Simulation summary

[r2SCAN meta-GGA] gallium antimonate (GaSbO₄) (Pnc2, no. 30) (remark: doubtful): electron effective mass = 0.24 m_e
[HSE06 hybrid DFT] vacancy-ordered double perovskite Cs2PtCl6 (Fm-3m): electron effective mass = 0.80 m_e
[mBJ] MgB₂SiN₄ (I4̄2m, no. 121): electron effective mass = 0.47 m_e
[DFT (PBEsol)] BiGaSO₆ (P312, no. 149): electron effective mass = 0.71 m_e
[r2SCAN meta-GGA] MgHg₂S₃ (Cm, no. 8), Cm atomic arrangement: electron effective mass = 0.11 m_e
[TPSS] xenon (Xe) (Fm3̄m, no. 225): electron effective mass = 0.47 m_e
[HSE06 hybrid DFT] Rb₂SiH₆ (Fm3̄m, no. 225), biaxially strained by -3% in the (111) plane, cell otherwise fixed: electron effective mass = 0.43 m_e
[DFT (PBEsol)] Mg₂HgSe₂Te (Cm, no. 8): electron effective mass = 0.12 m_e